Calculated properties

CuAl [Pmmn], +1.2% isotropic strain within the (010) plane
functional: EAM (force field)
remark: doubtful: it relaxed to a cell whose proportions differ from the given one's by over 8%
energy relative to the unstrained structure: 1.012 meV atom⁻¹
average in-plane stress (tensile positive): 0.907 GPa

W$_4$S$_7$Se [Pm], -1.6% isotropic strain within the (001) plane
functional: GFN1-xTB (tight binding)
energy relative to the unstrained structure: 6.643 meV atom⁻¹
average in-plane stress (tensile positive): -3.975 GPa

Al$_2$ScLaO$_6$ [Imm2], uniaxial [001] strain of +1.5%, laterally clamped
functional: PET-OMat-S (machine-learned potential)
energy relative to the unstrained structure: 2.762 meV atom⁻¹
tension-positive uniaxial stress: 5.470 GPa

W3MoS8 [Pmm2], -3.6% biaxial strain in the (010) plane
functional: LDA
energy relative to the unstrained structure: 46.17 meV atom⁻¹
average in-plane stress (tensile positive): -12.94 GPa

molybdenum digermanide [Pnma], [100] axis strained uniaxially by +3.6%
functional: PET-OMAD-S (machine-learned potential)
energy relative to the unstrained structure: 12.31 meV atom⁻¹
tension-positive uniaxial stress: 7.393 GPa

hexagonal Zr<sub>12</sub>MnCoTe<sub>4</sub> [P-62m], +2% biaxial strain parallel to (0001)
functional: SevenNet-0 (machine-learned potential)
energy relative to the unstrained structure: 7.050 meV atom⁻¹
average in-plane stress (tensile positive): 2.614 GPa

CuPtCo [P3m1], +3% isotropic strain within the (0001) plane
functional: PET-OMat-S (machine-learned potential)
energy relative to the unstrained structure: 25.06 meV atom⁻¹
average in-plane stress (tensile positive): 9.438 GPa

Cd$_5$S$_2$Se$_2$Te [I-4m2], +1.5% (100) biaxial strain, out-of-plane dimension fixed
functional: PBEsol
energy relative to the unstrained structure: 3.821 meV atom⁻¹
average in-plane stress (tensile positive): 1.673 GPa

GeSi$_5$N$_8$ [Pm], [010] axis strained uniaxially by +3%
functional: PBE
energy relative to the unstrained structure: 13.03 meV atom⁻¹
tension-positive uniaxial stress: 12.56 GPa

Al$_3$Ta$_2$C$_4$ [P6$_3$/mmc], uniaxial [1-100] strain of +2%, laterally clamped
functional: PET-MAD-S 1.6 (machine-learned potential)
energy relative to the unstrained structure: 5.808 meV atom⁻¹
tension-positive uniaxial stress: 8.321 GPa

ZrO2 [P42/nmc], -2.25% uniaxial strain along [110]
functional: PBE
energy relative to the unstrained structure: 7.356 meV atom⁻¹
tension-positive uniaxial stress: -8.978 GPa

NbTaMo2 [Fm-3m], -2% biaxial strain in the (001) plane
functional: SevenNet-0 (machine-learned potential)
energy relative to the unstrained structure: 8.927 meV atom⁻¹
average in-plane stress (tensile positive): -4.119 GPa

ScAlN2 [R-3m], +1% biaxial strain in the (10-10) plane, other dimensions held
functional: MACE-MPA-0 (machine-learned potential)
energy relative to the unstrained structure: 3.526 meV atom⁻¹
average in-plane stress (tensile positive): 5.528 GPa

Ga$_3$InO$_6$ [Cm], -0.8% isotropic strain within the (100) plane
functional: CHGNet 0.3.0 (machine-learned potential)
energy relative to the unstrained structure: 0.554 meV atom⁻¹
average in-plane stress (tensile positive): -1.007 GPa

InScO$_3$ [R32], [1-100] axis strained uniaxially by +0.5%
functional: SevenNet-l3i5 (machine-learned potential)
energy relative to the unstrained structure: 0.172 meV atom⁻¹
tension-positive uniaxial stress: 0.874 GPa

ScTlS$_2$ [P6$_3$/mmc], +1% isotropic strain within the (0001) plane
functional: RPBE
energy relative to the unstrained structure: 1.348 meV atom⁻¹
average in-plane stress (tensile positive): 0.915 GPa

LaRbF$_4$ [R-3m], -0.8% isotropic strain within the (0001) plane
functional: MACE-MPA-0+D3(BJ) (machine-learned potential)
energy relative to the unstrained structure: 0.901 meV atom⁻¹
average in-plane stress (tensile positive): -0.948 GPa

Mo$_2$S$_3$Se [P-3m1], +2% isotropic strain within the (0001) plane
functional: MACE-MPA-0+D3(BJ) (machine-learned potential)
energy relative to the unstrained structure: 14.06 meV atom⁻¹
average in-plane stress (tensile positive): 5.829 GPa

Ti$_3$C$_2$Ge [P6$_3$/mmc], -0.8% isotropic strain within the (0001) plane
functional: PBEsol
energy relative to the unstrained structure: 2.619 meV atom⁻¹
average in-plane stress (tensile positive): -3.438 GPa

AlCuCoW [P4mm], [100] axis strained uniaxially by -1%
functional: MACE-MPA-0 (machine-learned potential)
energy relative to the unstrained structure: 0.700 meV atom⁻¹
tension-positive uniaxial stress: -1.750 GPa

NiAs-type ScTe [P63/mmc], +3% biaxial strain in the (0001) plane, other dimensions held
functional: PET-OMat-S (machine-learned potential)
energy relative to the unstrained structure: 17.24 meV atom⁻¹
average in-plane stress (tensile positive): 3.309 GPa

TiW3 [P2/m], +1.5% uniaxial strain along [001], other dimensions held
functional: PET-MAD-S 1.6 (machine-learned potential)
energy relative to the unstrained structure: 3.648 meV atom⁻¹
tension-positive uniaxial stress: 4.835 GPa

MgZnO2 [R-3m], -0.8% biaxial strain in the (0001) plane
functional: PBE
energy relative to the unstrained structure: 1.498 meV atom⁻¹
average in-plane stress (tensile positive): -2.803 GPa

CdTeMoO$_6$, sheet, uniaxially strained in-plane by +3%, normal to a shortest lattice vector
functional: LDA
energy relative to the unstrained structure: 2.154 meV atom⁻¹
uniaxial stress (tension positive): 1.880 N/m